Crystal  Space group  System  Functional  Remark  Result
SnSe2  Fd-3m  lattice parameters set to SnS2 values  LDA  without LO-TO splitting  highest optical phonon frequency at Γ 242 cm^-1
WNbCo6  P-6m2  -  PBE  -  E_f -0.11 eV/atom
HfTi2W3N6  P3m1  -  r2SCAN  -  DOS within ~0.4 eV of EF 0.360 states/eV per atom
Zn5S2Se3  I-4m2  (100)-plane biaxial strain: +0.5%  PBE  -  directionally averaged hole effective mass (harmonic mean) 0.275 mₑ; ΔE vs. the undeformed cell 0.316 meV atom⁻¹; mean biaxial stress (tension positive) 0.591 GPa
Ca2F3Cl  R3m  -  SevenNet-0 (machine-learned potential)  -  E_f -3.52 eV/atom
PbSnSTe  Pmm2  +3% equibiaxial strain in (001), other strain components zero  PBE  doubtful: the gap is so narrow that the bands may be inverted  directionally averaged hole effective mass (harmonic mean) 0.125 mₑ
CdZnO2  Cmmm  -  LDA  -  E_f -1.32 eV/atom
Zn3Au3Si2  Pmmm  at 8 GPa  PBEsol  -  unit-cell parameter a 3.924 Å; b 3.955 Å; lattice constant c 7.517 Å; D_calc 12.00 g cm⁻³; avg. NN distance rNN 2.706 Å
Ge7Si3  R3m  -  HSEsol  -  calculated smallest direct gap 1.069 eV
NiWSi4  F222  -  PET-OMat-S (machine-learned potential)  without LO-TO splitting  highest optical phonon frequency at Γ 416 cm^-1
Li2ScTa  Pmm2  uniaxially strained by +1.5% along [100]  PET-MAD-S 1.6 (machine-learned potential)  -  ΔE vs. the undeformed cell 1.468 meV atom⁻¹; uniaxial stress (+ tensile, − compressive) 1.590 GPa
KLaSn2O6  P4/mmm  -  PBE  -  calculated smallest direct gap 1.673 eV